Simulation summary

We ran r2SCAN+rVV10 on vacancy-compensated Al-doped rocksalt Zn₀.₆₇Mg₀.₃₃O (Al on 8.33% and vacancies on 4.17% of all cation sites) (relaxed lattice parameters and positions (zero stress), one Zn₂₆Mg₁₆Al₄O₄₈ SQS, no configurational averaging) (remark: not checked against measurements) and found that its a is 4.208 Å.
We ran r2SCAN+rVV10 on a (111) superlattice of perovskite SrTiO3 and BaZrO3 (2 and 2 cation planes in turn, stress-free, space group P1, pseudocubic axes a ≤ b ≤ c) (remark: not checked against measurements) and found that its lattice constant a is 4.050 Å, its unit-cell dimension b is 4.050 Å, its c-axis length is 4.050 Å, its formula unit volume Vfu is 66.43 Å³, its mean angle subtended at a shared anion by adjacent octahedral cations is 173.5 deg and its maximum deviation of the cell angles from 90° is 0.1 deg.
When GaN with 25% cation-site Cr doping in the layered-hexagonal (h-BN-type) phase, layers held planar (relaxed lattice parameters and positions (zero stress), one Ga₃₆Cr₁₂N₄₈ SQS, no configurational averaging) is calculated with r2SCAN+rVV10 (remark: not checked against measurements; an electronic state is unsure), the a is 3.365 Å and the unit-cell parameter c is 4.448 Å.
We ran r2SCAN on Be/Hf co-doped rocksalt GaN with 4.17% Be and 4.17% Hf on the cation sites (relaxed lattice parameters and positions (zero stress), one Ga₄₄Be₂Hf₂N₄₈ SQS, no configurational averaging) (remark: not checked against measurements) and found that its a is 4.238 Å.